Simulation summary

formula & system & theory & remark & C_Q (e²qQ/h) of ⁶⁷Zn [MHz] & η_Q \\
\hline
amorphous InGaZnO4 of low density (5.24 g/cm³) & Zn atom (neighbours O at 1.91, 1.98, 2.01 and 2.09 Å; nearest metal Zn at 3.11 Å; 2.3 Å from the defect) at an O vacancy (charge +2; the missing O was bonded to 2 In and 1 Zn; nearest metals In at 2.0 Å, In at 2.1 Å, Zn at 2.3 Å, Ga at 3.1 Å and Zn at 3.2 Å) & HSE06 on r2SCAN geometries & such values missed their lab check; a learned potential made the glass; includes a lasting rearrangement of the glass & 19.8 & 0.59 \\